{"formula": "Ca5SnTe6(131)", "sg": "#12", "case": "top layer Ca5SnTe6, then Ca5SnTe6, from the bulk band edges", "xc": "HSE06", "ionization energy [eV]": 4.79}